Task: estimate the PBEsol ΔSCF on r²SCAN+rVV10 geometries result for an N atom (bonded to 2 C and Hf, and to Ga of the surface) of intact adsorbed HfCp(NMe2)3 on amorphous InGaZnO4 with 6.9 OH per nm² (coverage 0.86 per nm²) (remark: its lab check passed, but had no case like this; one small patch, and a learned potential made the glass; the surface is metastable, as it has a lower form).
Answer: N 1s BE (vs. E$_{vac}$ of the adsorbate-free surface, one-point calibration to experiment) 403.40 eV